crystal & symmetry & case & theory & remark & result \\
\hline
AlIr & Pm-3m, #221 & interstitial Br diffusion & r²SCAN + harmonic transition-state theory & not checked against measurements; the real crystal is probably full of vacancies, unlike this ideal one; the small cell strains the interstitial, raising its energy; the small cell strains the saddle, raising its energy; the path seems to pass a lower site, so the real barrier is higher; most of the impurity would be trapped at vacancies, so a measured diffusivity would be lower & log10 of the diffusivity in m²/s (100 °C) -21.6; log10 of the diffusivity in m²/s (400 °C) -15.3; log10 of the diffusivity in m²/s (800 °C) -12.4; activation energy of diffusion (Arrhenius slope at 400 °C) 1.05 eV; log10 of the diffusion prefactor D0 in m²/s (400 °C) -7.5 \\
added chlorine atom in amorphous Ir45Ta55 & - & without quantum tunnelling, averaged across cells & RPBE + harmonic transition-state theory on rescaled r²SCAN geometries and vibrations & not checked against measurements; the glass itself settled at a site, which makes this unsure; a most stable site has a host atom moved to another place, and a lower one may have been missed; an unconverged hop may be higher; a site's energy may be too low, if the glass itself settled; for H in metallic glasses such barriers are mostly above the measured ones; a learned potential made the glass; may be off by several orders of magnitude & log10 of the diffusivity in m²/s (25 °C) -49.2; log10 of the diffusivity in m²/s (100 °C) -40.7; log10 of the diffusivity in m²/s (400 °C) -25.6 \\
niobium trialuminide & I4/mmm, #139 & interstitial He diffusion, slowest direction, parallel to [001] & RPBE + harmonic transition-state theory on rescaled r²SCAN geometries and vibrations & not checked against measurements; one hop wasn't confirmed by a DFT saddle, so a barrier may be higher; most of the impurity would be trapped at vacancies, so a measured diffusivity would be lower & log10 of the diffusivity in m²/s (100 °C) -22.1; log10 of the diffusivity in m²/s (400 °C) -14.6; log10 of the diffusivity in m²/s (800 °C) -11.2; activation energy of diffusion (Arrhenius slope at 400 °C) 1.24 eV; log10 of the diffusion prefactor D0 in m²/s (400 °C) -5.4 \\
Nb2N & P-31m & Cl migration by the interstitial mechanism, at rest Cl takes a site of N and pushes that atom out, in the slowest direction, along [001] & PBEsol + harmonic transition-state theory on rescaled r²SCAN geometries and vibrations & not checked against measurements; the lowest interstitial has a host atom off its site, which may take a high barrier to reach; in the undisturbed crystal it would dissolve less, bind to vacancies more strongly and perhaps move faster; the small cell strains the saddle, raising its energy; most of the impurity would be trapped at vacancies, so a measured diffusivity would be lower; reaching this path from the most stable site may cost more & log10 of the diffusivity in m²/s (100 °C) -48.3; log10 of the diffusivity in m²/s (400 °C) -29.7; log10 of the diffusivity in m²/s (800 °C) -21.1; activation energy of diffusion (Arrhenius slope at 400 °C) 3.08 eV; log10 of the diffusion prefactor D0 in m²/s (400 °C) -6.7 \\
Al3Ru2 & I4/mmm, #139 & interstitial He diffusion, slowest direction, parallel to [001] & r²SCAN+rVV10 + harmonic transition-state theory on rescaled r²SCAN geometries and vibrations & not checked against measurements; most of the impurity would be trapped at vacancies, so a measured diffusivity would be lower; reaching this path from the most stable site may cost more & log10 of the diffusivity in m²/s (100 °C) -21.8; log10 of the diffusivity in m²/s (400 °C) -14.6; log10 of the diffusivity in m²/s (800 °C) -11.3; activation energy of diffusion (Arrhenius slope at 400 °C) 1.19 eV; log10 of the diffusion prefactor D0 in m²/s (400 °C) -5.7 \\
trinickel aluminide & Pm-3m, #221 & interstitial Br diffusion, path involves Ni kick-out, forming Br_Ni & r²SCAN + harmonic transition-state theory & not checked against measurements; run without spin, though r2SCAN would give the crystal moments; the small cell strains the interstitial, raising its energy; the small cell strains the saddle, raising its energy; most of the impurity would be trapped at vacancies, so a measured diffusivity would be lower & log10 of the diffusivity in m²/s (100 °C) -16.8; log10 of the diffusivity in m²/s (400 °C) -12.3; log10 of the diffusivity in m²/s (800 °C) -10.2; activation energy of diffusion (Arrhenius slope at 400 °C) 0.75 eV; log10 of the diffusion prefactor D0 in m²/s (400 °C) -6.7 \\
tantalum diboride & P6/mmm, #191 & interstitial Cl diffusion, highest-D direction, nearly independent of orientation & r²SCAN + harmonic transition-state theory & not checked against measurements; the real crystal is probably full of vacancies, unlike this ideal one; the small cell strains the interstitial, raising its energy; the small cell strains the saddle, raising its energy; most of the impurity would be trapped at vacancies, so a measured diffusivity would be lower & log10 of the diffusivity in m²/s (100 °C) -19.1; log10 of the diffusivity in m²/s (400 °C) -13.7; log10 of the diffusivity in m²/s (800 °C) -11.0; activation energy of diffusion (Arrhenius slope at 400 °C) 0.91 eV; log10 of the diffusion prefactor D0 in m²/s (400 °C) -6.9 \\
cobalt disilicide & Fm-3m, #225 & interstitial O diffusion & PBEsol + harmonic transition-state theory on rescaled r²SCAN geometries and vibrations & not checked against measurements; one saddle of the network is mostly a move of host atoms, with an assumed prefactor; one hop wasn't confirmed by a DFT saddle, so a barrier may be higher & log10 of the diffusivity in m²/s (100 °C) -20.5; log10 of the diffusivity in m²/s (400 °C) -14.7; log10 of the diffusivity in m²/s (800 °C) -11.9; activation energy of diffusion (Arrhenius slope at 400 °C) 0.98 eV; log10 of the diffusion prefactor D0 in m²/s (400 °C) -7.3 \\
tungsten silicide & I4/mmm, #139 & interstitial He diffusion, slowest direction, parallel to [001] & r²SCAN+rVV10 + harmonic transition-state theory on rescaled r²SCAN geometries and vibrations & not checked against measurements; most of the impurity would be trapped at vacancies, so a measured diffusivity would be lower & log10 of the diffusivity in m²/s (100 °C) -25.2; log10 of the diffusivity in m²/s (400 °C) -16.3; log10 of the diffusivity in m²/s (800 °C) -12.2; activation energy of diffusion (Arrhenius slope at 400 °C) 1.47 eV; log10 of the diffusion prefactor D0 in m²/s (400 °C) -5.3 \\
Ni2Si & Pnma & He migration by the interstitial mechanism, in the slowest direction, along [100] & PBEsol + harmonic transition-state theory on rescaled r²SCAN geometries and vibrations & not checked against measurements; an unconverged hop may be higher; most of the impurity would be trapped at vacancies, so a measured diffusivity would be lower & log10 of the diffusivity in m²/s (100 °C) -13.2; log10 of the diffusivity in m²/s (400 °C) -10.0; log10 of the diffusivity in m²/s (800 °C) -8.7; activation energy of diffusion (Arrhenius slope at 400 °C) 0.49 eV; log10 of the diffusion prefactor D0 in m²/s (400 °C) -6.3 \\